{"compound": "Mn4/Ru(0001)", "system": "lowest form found, unreacted with the surface", "method": "r²SCAN+rVV10", "remark": "this method missed its lab check", "Eb = [n E_adatom/slab − E_cluster/slab − (n − 1) E_slab]/n [eV]": 0.06, "dissociation energy for loss of one atom as an isolated adatom [eV]": 0.04, "Eb = (E_slab + n E_atom − E_cluster/slab)/n [eV]": 3.71, "binding energy relative to separate adsorbed clusters of 2 and 2 atoms (positive if bound) [eV]": 0.24}
{"compound": "Ta(NtBu)(NEt2)3 adsorbed on amorphous InGaZnO4 with 6.9 OH per nm²", "system": "coverage 0.43 per nm², intact", "method": "r²SCAN+rVV10", "remark": "one small patch, and a learned potential made the glass; the surface is metastable, as it has a lower form; a bond of the surface opens", "net Bader charge of the adsorbate [e]": 0.18, "ΔE_vac on adsorption [eV]": -0.25}
{"compound": "Si", "space_group": "Fd-3m", "system": "recoiling Si atom, bonded to 4 Si, 144-atom cell at 0 K, kicked along [-0.46 -1 -0.53], 60° from pointing at a bonded neighbour, on a line that passes 0.8 Å from the Si atom 4.4 Å ahead, one trajectory after a recoil of 13.1 eV", "method": "r²SCAN molecular dynamics", "PKA kinetic energy at t = 37.62 fs [eV]": 3.10, "PKA kinetic energy at t = 55.17 fs [eV]": 1.54}
{"compound": "wurtzite GaN", "system": "Ni interstitial (Ni_i)", "method": "r²SCAN with HSE06 band edges", "remark": "a lower state may be missing", "zero-phonon line for electron capture in charge state +2 [eV]": 1.95, "Franck–Condon shift for electron capture at charge +2 [eV]": 0.88, "average phonon energy for electron capture in charge state +2 [meV]": 50, "Huang–Rhys factor S (lower bound, electron capture, q = +2)": 17.4, "classical CC-diagram barrier to nonradiative electron trapping by a defect of charge +2 [eV]": 0.33, "FWHM at room temperature of the luminescence from electron capture by a centre of charge +2 [eV]": 0.57}
{"compound": "TbScO3 in the hexagonal 4H structure", "system": "stress-free", "method": "PBEsol", "remark": "not checked against measurements; the 4H hexagonal cell's phonons weren't tested", "energy difference ΔE relative to the perovskite structure [meV per formula unit]": 487.8}
{"compound": "nitrided SiO2 on Si(001)", "system": "O atom (bonded to 2 Si at 1.63 Å with an angle of 162°; 0.9 Å into the Si from the interface) in a stack", "method": "HSE06 ΔSCF", "remark": "atoms' shifts narrowly missed their lab check; one small model of the interface; includes this model's interface dipole", "O 1s binding energy shift relative to the average inside the amorphous SiO2 [eV]": -1.20}
{"compound": "HCl/Y2O3(111) (bixbyite phase, coverage 4.6 nm⁻², clean starting surface)", "system": "1.94 nm² cell", "method": "r²SCAN+rVV10", "remark": "a rebuilt layer, which a real surface needn't reach", "highest occupied state of the slab's upper half relative to the vacuum level [eV]": -6.93, "lowest empty level of the top half of the slab, measured from vacuum [eV]": -2.31}
{"compound": "cubic Nb", "space_group": "Im-3m", "system": "free-standing [100] nanowire (d = 1.32 nm), 25 atoms per repeat", "method": "PBEsol + non-self-consistent spin-orbit coupling on rescaled r²SCAN geometries", "remark": "functionals differ widely on its moments", "g(EF), electronic density of states per atom at the Fermi level [states/(eV atom)]": 1.60}
{"compound": "gaseous FeI(CO)3⁻", "system": "triplet, anion of: tricarbonyliodoiron", "method": "r²SCAN-D4//ωB97X-D3(BJ)", "remark": "the singlet is spin-contaminated, so the true gap is probably about twice this; a ground state's spin is unsure", "ΔE(triplet → singlet) excluding zero-point energy [eV]": 0.45}
{"compound": "diamond (C)", "system": "Ag substitutional (Ag_C), with the pure elements as reservoirs", "method": "HSE06", "remark": "not checked against measurements", "formation energy E_f of the defect with charge -2 for a Fermi level at the top of the valence band [eV]": 22.66}
{"compound": "aqueous cleavage of the Si-H bond of Si(OSiH3)3-H (a cluster model of silicon's native oxide) by HF with H3O⁺", "system": "3 further explicit waters, etchant at 1 mol/L, its parts already together, associative path", "method": "ωB97M-V/C-PCM//B3LYP-D4", "remark": "this method missed its lab check", "Gibbs free energy of activation ΔG‡ at 25 °C for the greatest climb from the reactants or any previously reached minimum [kJ/mol]": 107.6, "log₁₀(k_TST/s⁻¹) per bond (25 °C, [preassociated etchant] = 1 M)": -6.1}
{"compound": "SiO2(101) (α-cristobalite, single SiOH: 4.9 nm⁻²)", "system": "C atom (in CF2O; bonded to 2 F and O, and to O of the surface) of reacted COF2 (turned into CHF2O2 (with OH from the slab, on Si)), coverage 0.61 per nm²", "method": "HSE06 ΔSCF on r²SCAN+rVV10 geometries", "remark": "not checked against measurements; other products may be lower", "EB(C 1s) − EB(C 1s of gaseous COF2, site bonded to O and 2 F) [eV]": -1.00}
{"compound": "a-In–Ga–Zn–O with cation ratio In:Ga:Zn = 1:3:6", "system": "Zn atom (bonded to 4 O; 3.52 Å from the defect) at interstitial H (charge +1; as a hydroxyl; nearest metals Zn at 2.5 Å, Zn at 2.7 Å, In at 2.7 Å, Zn at 2.7 Å and Ga at 2.8 Å)", "method": "r²SCAN", "remark": "such values missed their lab check; a learned potential made the glass; includes a lasting rearrangement of the glass", "⁶⁷Zn NQCC (C_Q) [MHz]": -29.4, "asymmetry ηQ of the quadrupole coupling tensor": 0.27}
{"compound": "Ga2O3 in the amorphous phase", "system": "O atom (bonded to 3 Ga; 3.74 Å from the defect) at an O vacancy (charge +2; the missing O was bonded to 3 Ga; nearest metals Ga at 1.9 Å, Ga at 2.1 Å, Ga at 2.3 Å, Ga at 3.0 Å and Ga at 3.1 Å)", "method": "r²SCAN", "remark": "such values missed their lab check; a learned potential made the glass; includes a lasting rearrangement of the glass", "¹⁷O C_Q [MHz]": 5.29, "asymmetry ηQ of the quadrupole coupling tensor": 0.39}
{"compound": "the gas-phase dissociative ionization e⁻ + Rh(iPr-amd)(CO)2 → Rh(iPr-amd)(CO) + CO⁺ + 2 e⁻", "system": "iPr-amd: N,N'-diisopropylacetamidinato", "method": "r²SCAN-D4//ωB97X-D3(BJ)", "remark": "not checked against measurements", "thermochemical threshold at 0 K [eV]": 16.35}
{"compound": "Mo", "space_group": "Im-3m", "system": "in tension along [110], other stresses relaxed", "method": "RPBE", "remark": "past the first instability in r2SCAN", "true stress σ at a tensile strain of 22.5% [GPa]": 37.1, "true stress σ at a tensile strain of 25% [GPa]": 38.3, "true stress σ at a tensile strain of 27.5% [GPa]": 39.1, "true stress σ at a tensile strain of 30% [GPa]": 39.4, "true stress σ at a tensile strain of 32.5% [GPa]": 39.4, "true stress σ at a tensile strain of 35% [GPa]": 39.0}
{"compound": "breakdown of the cyclopentadienyl complex Al(N(CH3)2)2(Cp) into Al(N(CH3)2)(Cp) and N(CH3)2 (all adsorbed) on the aluminum/cobalt-terminated (110) face of CoAl", "method": "rev-vdW-DF2", "remark": "this method missed its lab check", "ETS relative to the gas-phase reactant [eV]": -2.76}
{"compound": "hydroxylated monoclinic ZrO2(-111) facet bearing 4.5 bridging OH groups per square nanometer", "system": "reaction [C4H8O]H* + HfCl4 → [C4H8O]HfCl3* + HCl at a full inhibitor layer of butanal (bound by butanal + H* → C4H9O*; 3.0 per nm²), less one molecule per cell,, 1.33 nm² cell, gas at 10 Pa", "method": "transition-state theory on ωB97M-V//r²SCAN+rVV10", "remark": "not checked against measurements; an unconfirmed saddle; with estimated vibrations", "base-10 logarithm of the per-site net rate in s⁻¹ at 150 °C, assuming no competing reactions": -16.7, "base-10 logarithm of the per-site net rate in s⁻¹ at 250 °C, assuming no competing reactions": -11.0, "base-10 logarithm of the per-site net rate in s⁻¹ at 350 °C, assuming no competing reactions": -7.1}
{"compound": "aqueous cleavage of the Hf-N bond of Hf(NH2)3-NHHf(NH2)3 (a cluster model of a nitrogen-rich nitride of Hf) by H2O2 (keeping its O-O bond)", "system": "3 further explicit waters, etchant at 1 mol/L, a path on which the metal first binds the new group", "method": "LC-ωPBE-D3(BJ)/SMD//B3LYP-D4", "remark": "this method missed its lab check; rough, as its top isn't a saddle; the metal has fewer neighbors than in many solids, so may react far more easily than its film; the metal may hold too few waters; ωB97M-V's barriers on metals are below measured ones; forms with a further bridge, which can be much lower, were left out", "Gibbs free energy barrier at 25 °C (largest rise from the reactants or any preceding minimum, including off-path minima) [kJ/mol]": 54.5, "log10 k (Eyring, per bond, k in s⁻¹, 25 °C, 1 M etchant)": 3.2}
{"compound": "gas-phase reaction Hf(NMe2)3(OEt) → Hf(NMe2)3(OH) + C2H4", "method": "PBE0-D3(BJ)", "imaginary frequency of the transition state (absolute value) [cm^-1]": 1912, "length of the C-H bond being cleaved at the first-order saddle point [angstrom]": 1.458, "length of the O-C bond being cleaved at the first-order saddle point [angstrom]": 1.796, "d(O-H) of the forming bond in the transition state [angstrom]": 1.207}
{"compound": "bare MgO(100) surface", "system": "reaction Mg* + Hdmae(g) → Mg(dmae)* + H* (on O) (dmae = 2-dimethylaminoethoxide) at a top Mg atom (originally bonded to 5 O), 1.41 nm² cell", "method": "HSE06-D3(BJ)//r²SCAN+rVV10", "remark": "not checked against measurements", "ΔE_rxn for the ligand-uptake step [eV]": -1.24}
{"compound": "Si(110) surface with all other surface sites capped by H", "system": "reaction PH3(g) → PH2* + H* (dissociative adsorption) at two bonded surface atoms (bare Ge and bare Ge), 1.25 nm² cell", "method": "transition-state theory on HSE06-D3(BJ)//r²SCAN+rVV10 with a ωB97M-V cluster correction", "remark": "r2SCAN+rVV10 missed its lab check on barriers", "log₁₀ of the first-order rate constant for reaction from the adsorbed state, in s⁻¹, at 800 °C": 7.6, "log₁₀ of the first-order rate constant for reaction from the adsorbed state, in s⁻¹, at 1000 °C": 8.3}
{"compound": "gaseous Pt(OH)⁻", "system": "singlet, anion of: hydroxoplatinum", "method": "r²SCAN-D4//ωB97X-D3(BJ)", "E(triplet) − E(singlet) [eV]": 0.35}
{"compound": "amorphous Al2O3 with 7.2 OH per nm²", "system": "Ga atom (bonded to 3 C, and to O of the surface) of intact adsorbed GaEt3, coverage 0.90 per nm²", "method": "r²SCAN on r²SCAN+rVV10 geometries", "remark": "one small patch, and a learned potential made the glass; the surface is metastable, as it has a lower form", "net Bader charge of the gallium atom in the ground state [e]": 1.32, "net Bader charge of the core-ionized gallium atom, core-hole charge included [e]": 1.58, "gain in QTAIM electron population of the adsorbate due to the core hole (exaggerates the charge transfer)": 0.13}